| Compound | Space group | Case | Functional | Atomic volume [Å³ per atom] |
|---|---|---|---|---|
| trigonal Ga₄TeSe₂S | P3m1 | P3m1 order with 12% unlike pairs | PBE+D3(BJ) | 25 |